Computed values

Within GGA-PBE, Si2CGe (R3m) is found to have an a of 3.414 Å.

Within GGA-PBEsol, CoCu(11-20) (P-6m2, #187) (thickness t = 4.9 Å) is found to have a mean NN distance of 2.349 Å, a slab thickness between the outermost nuclei of 3.639 Å and a minimum atomic pair distance r_min of 2.300 Å.

Within r²SCAN+D3(BJ), a sheet of In2AsBi (P4mm) (2 layers) is found to have a mean NN distance of 2.853 Å, an out-of-plane distance between the outermost atoms of 8.816 Å and an average interlayer spacing of 5.255 Å.

Within PBEsol+D3(BJ), In4PAs2Sb (Pmm2, #25) is found to have a calculated band gap of 0.00 eV.

Within PW91, InAlAsP (Pmm2, #25) is found to have a calculated largest eigenvalue gap in the neighborhood of the Fermi level of 1.114 eV and a calculated energy separation between the highest filled and lowest empty states of 1.114 eV.

ordered Mg2Si0.5Ge0.5(101) (P4/mmm, #123) (thickness t = 3.6 Å) was studied in r²SCAN, where its E_surf equals 0.70 J/m^2.

Within GGA-PBE, a neutral cadmium antisite on the gold site (13-fold site) in γ-brass Au5Cd8 (simulation box of 26 atoms) (remark: doubtful) is found to have a mean density of states in a window of roughly ±0.4 eV centred on EF of 0.181 states/eV per atom.

A 2D sheet of orpiment (As2S3) (1-layer slab) was studied in rev-vdW-DF2, where its cleavage energy equals 0.35 J/m^2.

Substitutional phosphorus on the selenium site in B2CSe (R3m, #160) (1 of 7 replaced) was studied in AM05 (remark: doubtful: the moment doesn't fit the electron count, so bands are partly filled on this k-mesh), where its net spin magnetisation per cell equals 0.556 μ_B and its maximum site-projected spin moment equals 0.035 μ_B.

Within PET-OMat-S (machine-learned potential), substitutional bismuth on the silicon site (site 5 of 5) in ordered Ge0.5Si2.5N4 (Pm, #6) (1 of 15 replaced) is found to have a substitution energy E_sub of 7.79 eV.

Within GGA-PBE, a neutral vacant rubidium site in cubic Rb2S (simulation box of 24 atoms) is found to have a mean outward relaxation of the nearest neighbours around the defect of 0.136 Å and a displacement d_max of the most displaced host atom of 0.224 Å.

Within revTPSS, In2GaPAs2(010) (Cm, #8) (thickness t = 4.2 Å) is found to have a VBM depth below vacuum of 5.22 eV.